First-principles data

r²SCAN gives HfZr3Ni2 in Fmm2, No. 42 a ratio of absorption cross-section to particle volume for a small sphere suspended in water at wavelengths of 400 to 700 nm of 16 μm²/μm³ and a ratio of absorption cross-section to particle volume for a small sphere suspended in water at wavelengths of 700 to 1350 nm of 3.7 μm²/μm³.
r²SCAN gives Ca4RhAg in C2/c an interband ε_2 at 3 eV of 5.2 and an interband ε_2 at 5 eV of 3.1.
r2SCAN+U predicts that AgCrPuO6 in P-31c, No. 163 has a per-atom electron population of the occupied Ag(4d) states of 9.5, an occupied Ag 4d band center relative to the Fermi level of -2.67 eV, a per-atom electron population of the occupied Cr(3d) states of 4.0, an occupied Cr 3d band center relative to the Fermi level of -3.09 eV, a per-atom electron population of the occupied Pu(6d) states of 1.6 and an occupied Pu 6d band center relative to the Fermi level of -4.86 eV.
r²SCAN gives the 99Ru Mössbauer spectrum of MnRu5Ga4 in P4/mmm a mean isomer shift δ with respect to metallic ruthenium of -0.48 mm/s.
r²SCAN predicts that Lu2Au in Pnma has a CIE 1976 lightness of 77, a CIELAB red-green coordinate a* of -2, a CIELAB yellow-blue coordinate b* of 5 and a C*_ab of 5.
r²SCAN gives Y2CoAs in Amm2 a bulk modulus B of 82 GPa.
r²SCAN gives In5Al in I4/mcm, No. 140 an atomic volume of 26 Å³ per atom.
r2SCAN+rVV10 predicts that C22H32N2NiO10 in P1, No. 1 has a mean Bader charge on nitrogen atoms of -1.08 e, a mean Bader charge on hydrogen atoms of 0.20 e, a mean Bader charge on nickel atoms of 1.27 e, a mean Bader charge on carbon atoms of 0.31 e and a mean Bader charge on oxygen atoms of -1.24 e.
r²SCAN gives Zr4PdZn3 in P4/mmm, No. 123 a CIE 1976 lightness of 80, a CIELAB red-green coordinate a* of -2, a CIELAB yellow-blue coordinate b* of 6 and a C*_ab of 6.
r2SCAN+rVV10 predicts that Y6RuI10 in P-1, No. 2 has a 44 component of the elastic stiffness tensor in Voigt notation of 13.4 GPa, a 55 component of the elastic stiffness tensor in Voigt notation of 13.0 GPa, a 66 component of the elastic stiffness tensor in Voigt notation of 12.9 GPa, a 14 component of the elastic stiffness tensor in Voigt notation of 0.5 GPa, a 15 component of the elastic stiffness tensor in Voigt notation of 0.2 GPa and a 16 component of the elastic stiffness tensor in Voigt notation of -0.9 GPa.
r²SCAN gives La5Co in C2/m a La 5d partial density of states at the Fermi level per eV per La atom of 0.84, a La 4f partial density of states at the Fermi level per eV per La atom of 0.094 and a Co 3d partial density of states at the Fermi level per eV per Co atom of 0.60.
r2SCAN+rVV10 predicts that Na3CePa2Se6 in C2/m, No. 12 has a mean atoms-in-molecules (AIM) basin volume for Na of 9.5 Å^3, a mean atoms-in-molecules (AIM) basin volume for Ce of 21.5 Å^3, a mean atoms-in-molecules (AIM) basin volume for Pa of 22.8 Å^3 and a mean atoms-in-molecules (AIM) basin volume for Se of 36.6 Å^3.